Computed values

Li₂SrMnCl₈ (#2) by r2SCAN+U+rVV10 (remark: Some of its fitted couplings may be false, so none of these values can be relied on) => average manganese spin moment with its induced spin polarisation included 3 μ_B
Sc₃CuAl₃Ge₂ (#189) by r²SCAN => plasma frequency 3.55 eV, v_F,rms 4.46 ×10⁵ m/s, ρ_0 × λ 18.0 ×10⁻¹⁶ Ω m², smallest principal plasma frequency 2.90 eV, ω_p,max 3.83 eV, figure of merit ρλ along the optimal transport axis 15.5 ×10⁻¹⁶ Ω m²
RbAg₂NbCl₈ (#2) by r2SCAN+rVV10 => Nb–Cl nearest-neighbor distance 2.35 angstrom, Ag–Cl nearest-neighbor distance 2.50 angstrom, Rb–Cl nearest-neighbor distance 3.30 angstrom
Fe₃Rh₄Ge (#123) by r²SCAN (remark: metallic, and in good metals electrons carry most of the heat) => bulk/shear modulus ratio 2.53, speed of longitudinal sound waves 5.74 km/s, speed of sound (transverse waves) 2.92 km/s, average sound velocity 3.27 km/s, characteristic Debye temperature Θ 411 K, κ_min 1.1 W/m-K
CsRbAuAs (#40) by r2SCAN+rVV10 => energy separation between the two highest valence bands 0.67 eV
Ac2AgO4 (I4/mmm) by r²SCAN => luminous transmittance of a 10 nm thick film 94 %, spectral width of the hyperbolic regime 1.29 eV, mean imaginary dielectric constant ε₂ due to interband transitions at wavelengths of 800 to 2500 nm 0.29
CaOsSi (#129) by r²SCAN => ρλ along the worst axis 116 ×10⁻¹⁶ Ω m²
CsBiSiS₄ (#14) by r2SCAN+rVV10 => C46 -1.6 GPa
BaAg₃Al₅ (#63) by r²SCAN (remark: metallic, and in good metals electrons carry most of the heat) => electronic heat conductivity λ_e at 300 K by the Wiedemann–Franz–Lorenz law 22 W/m-K, bulk/shear modulus ratio 2.08, speed of longitudinal sound waves 4.72 km/s, speed of sound (transverse waves) 2.55 km/s, average sound velocity 2.85 km/s, characteristic Debye temperature Θ 308 K, κ_min 0.72 W/m-K
CoPdAs4 (P2/m) by r²SCAN => ⟨V_Bader⟩(Co) 11.3 Å³, ⟨V_Bader⟩(Pd) 16.6 Å³, ⟨V_Bader⟩(As) 18.6 Å³
HgMnF₂ (#166) by r2SCAN+U+rVV10 => CIE L* 65, CIELAB a* (+ red, − green) 0.00, colour coordinate b* 1, chroma C* 1
C24H24N10O8Zn (P-1) by r2SCAN+rVV10 => electron occupation of the 3d subshell per zinc atom 10, normalized first moment of the occupied Zn 3d projected density of states about the VBM -4.25 eV, electron occupation of the 2p subshell per carbon atom 2.7, normalized first moment of the occupied C 2p projected density of states about the VBM -5.01 eV, electron occupation of the 2p subshell per oxygen atom 4.7, normalized first moment of the occupied O 2p projected density of states about the VBM -3.53 eV
RbCu₄Br₇ (#31) by HSE => computed smallest valence-to-conduction band separation at the same k-point 0.08 eV
NiRhZn (P-3m1) by r²SCAN => volume-normalized absorption cross section of a small nanosphere in water (400–700 nm) 15 μm²/μm³, volume-normalized absorption cross section of a small nanosphere in water (700–1350 nm) 3.7 μm²/μm³
YAu₄Ga (#10) by r²SCAN => computed band-gap energy 0.00 eV
Sc₃AlN (#221) by r²SCAN => CIE L* 77, CIELAB a* (+ red, − green) 0.00, colour coordinate b* -4, chroma C* 4
FeZn₂ (#141) by r²SCAN => enthalpy of formation -0.01 eV/atom
AgGaCl₄ (#112) by r2SCAN+rVV10 => enthalpy of formation -1.15 eV/atom
Li₂PaBr₆ (#163) by r2SCAN+rVV10 => cell volume per atom 28.7 Å³ per atom
Y₆PdCu₅ (#65) by r²SCAN => plasma frequency 4.45 eV, v_F,rms 5.26 ×10⁵ m/s, ρ_0 × λ 13.8 ×10⁻¹⁶ Ω m², smallest principal plasma frequency 4.34 eV, ω_p,max 4.63 eV, figure of merit ρλ along the optimal transport axis 12.7 ×10⁻¹⁶ Ω m²
DyMg₃ (#225) by r²SCAN => imaginary part of the interband dielectric function at 0.5 eV 6.2, imaginary part of the interband dielectric function at 0.75 eV 15, imaginary part of the interband dielectric function at 1 eV 42, imaginary part of the interband dielectric function at 1.25 eV 42, imaginary part of the interband dielectric function at 1.5 eV 24, imaginary part of the interband dielectric function at 2 eV 19
WSb3(PO4)6 (R3) by HSE => max abs(m) in Sb atomic spheres 0.17 μ_B
LiInUCl₆ (#163) by r2SCAN+U => electron occupation of the 3p subshell per chlorine atom 5.4, normalized first moment of the occupied Cl 3p projected density of states about the VBM -2.88 eV
Ta14NbRh (Cmmm) by r²SCAN => orbital-resolved DOS at E_F for Ta 5d (eV⁻¹ per Ta atom) 0.89, orbital-resolved DOS at E_F for Nb 4d (eV⁻¹ per Nb atom) 0.97, orbital-resolved DOS at E_F for Rh 4d (eV⁻¹ per Rh atom) 0.37